{"compound": "MgCu2GeSe4", "space_group": "#121", "system": "(101) slab, Cu termination above Se, from the bulk band edges", "method": "r²SCAN", "electron affinity [eV]": 4.98}
{"compound": "NaAuI4O12", "space_group": "#1", "system": "F incorporated on the O sublattice (F_O), site 1a at 0.85 0.34 0.55, in equilibrium with the phases into which the crystal would decompose", "method": "r2SCAN with HSE06 band edges", "formation energy with Fermi level in mid gap [eV]": 0.30}
{"compound": "CoSF", "space_group": "#10", "system": "(001) slab, S termination above Co, from the bulk band edges", "method": "HSE", "electron affinity [eV]": 3.70}
{"compound": "ordered Hf0.5Ti0.5O2", "space_group": "#2", "system": "N incorporated on the O sublattice (N_O), site 2i at 0.22 0.08 0.88", "method": "HSE", "remark": "further charges may be stable", "emission width at 300 K (electron capture at charge 0) [eV]": 0.72}